Calculated properties

r2SCAN gives ScAg3In2 (P-62m) a formation energy per atom of -0.11 eV atom⁻¹.